crystal; case; functional; modulus of the imaginary frequency ω‡ [cm-1]; Hirshfeld charge of the first reactant fragment [e]
TS for the homogeneous vapor-phase exchange of ligands that converts In(CH3)3 and SiCl4 into In(CH3)2Cl and SiCl3CH3; singlet path; ωB97X-D3(BJ); 245; 0.05